Relaxed structures from a DFT study of the aqueous oxidation of the Si-H bond of Si(SiH3)3-H (a cluster model of silicon) by H2O2; 6 further explicit waters, one-step oxidation

They can include metastable forms and fragments. Learned potentials proposed many of the starting structures.

The reactants' complex (24 H, 8 O and 4 Si atoms, singlet), relaxed in B3LYP-D4 in a continuum of water:
36
pbc="F F F"
Si 1.693 0.482 -3.132
Si 0.445 -1.318 -2.292
Si -0.493 -2.523 -4.074
Si 1.848 -2.733 -1.052
H -0.647 -0.812 -1.42
O -2.452 0.378 0.265
O -3.092 1.131 1.316
O 0.555 2.009 3.31
O -1.36 3.181 1.805
O 1.309 0.685 0.949
O -0.653 -1.042 1.686
O -0.946 -0.132 4.274
O -0.395 2.156 -0.596
H 2.458 1.159 -2.053
H 2.663 -0.028 -4.138
H 0.816 1.481 -3.797
H -1.272 -3.689 -3.577
H 0.587 -3.026 -4.963
H -1.401 -1.663 -4.879
H 2.789 -3.432 -1.967
H 2.645 -1.964 -0.06
H 1.054 -3.758 -0.322
H -1.839 -0.228 0.768
H -0.671 2.836 2.437
H 0.059 1.284 3.758
H 0.986 1.563 2.549
H -1.698 4.005 2.186
H -2.472 1.894 1.472
H 0.804 1.229 0.29
H 2.141 0.437 0.521
H 0.157 -0.548 1.397
H -0.506 -1.971 1.452
H -0.868 -0.591 3.403
H -0.484 -0.705 4.903
H -1.111 1.489 -0.551
H -0.648 2.767 0.128

The products' complex (24 H, 8 O and 4 Si atoms, singlet), relaxed in B3LYP-D4 in a continuum of water:
36
pbc="F F F"
Si -1.714 3.266 -1.419
Si -0.331 2.371 0.262
Si 1.809 3.345 0.147
Si -1.283 2.738 2.376
H 0.134 0.323 -0.775
O -0.21 0.706 0.098
O -1.276 -2.435 -1.941
O 2.54 -2.052 -0.843
O 1.66 -0.848 1.539
O 0.625 -3.989 -0.56
O 0.642 -0.436 -2.088
O -2.12 -1.229 0.456
O -0.25 -2.877 1.752
H -1.841 4.737 -1.237
H -3.072 2.661 -1.361
H -1.144 3.004 -2.769
H 2.453 3.045 -1.16
H 1.705 4.822 0.295
H 2.685 2.821 1.23
H -2.628 2.107 2.46
H -1.426 4.199 2.614
H -0.425 2.162 3.446
H 1.019 -0.221 1.14
H -1.719 -2.053 -1.152
H 3.421 -2.333 -1.132
H 1.987 -2.87 -0.799
H 0.459 -2.191 1.798
H 2.115 -1.235 0.759
H 0.732 -4.951 -0.521
H -0.66 -3.1 -1.561
H -0.061 -1.128 -2.165
H 1.422 -0.938 -1.759
H -2.989 -0.902 0.736
H -1.535 -0.437 0.394
H 0.298 -3.706 0.337
H -1.02 -2.377 1.402
